HSE gives Ca2In3GaTe8 (Pm) a shortest Ca–neighbor distance in the first coordination shell of 3.329 Å and a longest Ca bond length in the first coordination shell of 3.525 Å.
r²SCAN gives monoclinic CaGeIn2Si (C2/m, monoclinic) a shortest Ca–neighbor distance in the first coordination shell of 3.086 Å and a longest Ca bond length in the first coordination shell of 3.129 Å.
r²SCAN predicts that monoclinic ordered CaSn0.5Ge0.5Se2 (P2/m, monoclinic) has a shortest Ca–neighbor distance in the first coordination shell of 2.929 Å and a longest Ca bond length in the first coordination shell of 3.000 Å.
HSE gives monoclinic Ca2N4SnZr (P2/m, monoclinic) a shortest Ca–neighbor distance in the first coordination shell of 2.449 Å and a longest Ca bond length in the first coordination shell of 2.500 Å.